Calculated properties

Task: estimate the PBEsol, harmonic result for Cs₂Pd₃Se₅ [R3̄m, No. 166] (element: Cs).
Answer: lowest zone-centre optic phonon wavenumber calculated with PBEsol (negative when imaginary) 33 cm-1, PBEsol wavenumber of the highest mode at q = 0 with no LO-TO correction 260 cm-1, PBEsol-calculated frequency of the lowest-lying cell-doubling phonon (negative for an unstable mode) 13 cm-1, GGA-PBEsol frequency of the leading phonon instability (negative, 0 if absent) 0 cm-1, maximum lattice vibrational frequency at the PBEsol level 275 cm-1 and PBEsol mean phonon frequency ⟨ω⟩ 123 cm-1